Simulation summary

KAgF2 in R-3m
functional: r2SCAN
lowest zone-centre optic mode frequency (negative when imaginary): 85.83 cm^-1
one-third of the trace of the high-frequency dielectric tensor: 2.470
direction-averaged n(0): 1.572
optical anisotropy Δn (ne − no): -0.068

In2AlGaP2Sb2 in Cm
functional: r2SCAN
theoretical bandgap energy: 0.69 eV

Pb2TiHfO6 in P4mm
functional: r2SCAN
atomic volume: 13.5 A^3/atom

Al2CuIr in Fm-3m
functional: PBEsol
c44: 110.2 GPa
ħω_p (directional average): 7.187 eV
directionally averaged resistivity–mean free path product: 8.457 10⁻¹⁶ Ω m²
isotropic Poisson ratio (VRH): 0.374

ZnHg2MgSeTe3 in Cm
functional: PET-OMat-S (machine-learned potential)
aggregate shear-wave velocity VS: 1.582 km/s
Debye temperature derived from elastic moduli: 165.0 K

AlTlSb2 in I-42d
functional: r2SCAN
lowest zone-centre optic mode frequency (negative when imaginary): 33.50 cm^-1

Ag2LiSi in Fm-3m
functional: PBEsol
atomic volume: 14.7 A^3/atom

TlHfS2Cl in P21/m
functional: PBEsol
atomic volume: 25.5 A^3/atom

Cu3Ge in I4/mmm
functional: WC
electronic density of states near the Fermi level (within about 0.2 eV): 0.260 states/eV per atom
average band velocity magnitude at EF: 8.559 10⁵ m/s
E − E(Pm-3m): -0.89 meV atom⁻¹

GaMnV in I4mm, uniaxial strain ∥ [001]: -0.75%
functional: PBEsol
remark: without LO-TO splitting
maximum zone-center phonon frequency (no LO-TO splitting): 348 cm^-1

ZrTiB2 in Amm2, in the unit cell of TiTaB2
functional: r2SCAN
EPC constant λ: 0.400
mean free path of electrons at 300 K: 5.174 nm

AlZn4Ag2Si in P-6m2
functional: PBEsol
electronic density of states near the Fermi level (within about 0.2 eV): 0.299 states/eV per atom

LuYKF7 in Amm2
functional: r2SCAN
one-third of the trace of the high-frequency dielectric tensor: 2.089
direction-averaged n(0): 1.445

GaPtYSr in Amm2
functional: LDA
atomic volume: 24.1 A^3/atom

Ga3InAs4 in Pmm2, -1% biaxial strain parallel to (010)
functional: HSE06
longest As bond length in the first coordination shell: 2.615 Å
out-of-plane strain ε⊥ for the (010) orientation: 0.580 %

Al4PtSi in R-3m
functional: r2SCAN
a-axis lattice constant: 4.223 Å
c-axis length: 20.36 Å
density ρ: 5.245 g/cc
mean nearest-neighbour distance: 2.516 Å

TiCdCu2S4 in I-42m
functional: PBEsol
enthalpy of formation: -0.73 eV/atom

ZnN6 in C2
functional: r2SCAN+D3(BJ)-ATM
one-third of the trace of the high-frequency dielectric tensor: 2.924
direction-averaged n(0): 1.710

Y2AuCu in Amm2
functional: OFR2
electronic density of states near the Fermi level (within about 0.2 eV): 0.809 states/eV per atom
average band velocity magnitude at EF: 3.252 10⁵ m/s

Hg5CdS2Se4 in P1, -0.5% biaxial strain parallel to (001)
functional: r2SCAN+D3(BJ)
atomic volume: 27.6 A^3/atom

CuBC4N4 in P-43m, -2.4% biaxial strain parallel to (001)
functional: r2SCAN+D4
atomic volume: 15.4 A^3/atom

Y2MgO4 in Cmcm
functional: PBEsol
enthalpy of formation: -3.16 eV/atom

PtCaH2 in R-3m
functional: PET-MAD-S 1.6 (machine-learned potential)
remark: without LO-TO splitting
maximum zone-center phonon frequency (no LO-TO splitting): 2147 cm^-1

IrVGe in F-43m
functional: PBEsol
bulk modulus: 205 GPa